At the PET-OMat-S (machine-learned potential) level, KNaSe in F-43m, #216 shows a formation energy of -1.04 eV/atom.
According to PET-OMat-S (machine-learned potential), ordered CdS<sub>0.75</sub>Te<sub>0.25</sub> in P-4m2, #115 has a formation energy of -0.58 eV/atom.